Computed values

When ordered Mg₀.₅Zn₀.₅O (P3m1, No. 156) ((0001) plane strained biaxially by +1%) is calculated with PET-OMat-S (machine-learned potential), the energy relative to the unstrained cell is 1.433 meV/atom and the mean in-plane stress, positive in tension is 1.860 GPa.
When Ge₅Si₇ (P3m1, No. 156) ([11̄00] axis strained uniaxially by -2%) is calculated with GFN1-xTB (tight binding), the energy relative to the unstrained cell is 3.225 meV/atom and the uniaxial stress, positive in tension is -2.180 GPa.
When 2H-Si₀.₅Ge₀.₅ (+2.4% biaxial (112̄0) strain at constant perpendicular cell length) is calculated with LDA, the energy relative to the unstrained cell is 15.04 meV/atom and the mean in-plane stress, positive in tension is 4.493 GPa.
We ran PW91 on a two-dimensional (2D) nanosheet of ordered Sn₀.₅Ge₀.₅Se (under an in-plane biaxial strain of +1.2%) and found that its energy relative to the unstrained cell is 1.902 meV/atom and its mean in-plane stress, positive in tension is 0.557 N/m.